Simulation summary

formula; space group; functional; result
ThZn4Ga3; P4/mmm; r2SCAN meta-GGA; "electron occupation of the 6d subshell per thorium atom 3.0; barycentre of the filled part of the Th 6d band referenced to the Fermi energy -2.80 eV; electron occupation of the 5f subshell per thorium atom 0.5; barycentre of the filled part of the Th 5f band referenced to the Fermi energy -1.52 eV; electron occupation of the 3d subshell per zinc atom 9.9; barycentre of the filled part of the Zn 3d band referenced to the Fermi energy -7.77 eV"
layered lithium cobalt oxide; -; r2SCAN+U; "avg. Bader charge (Li) 0.90 e; avg. Bader charge (Co) 1.48 e; avg. Bader charge (O) -1.19 e"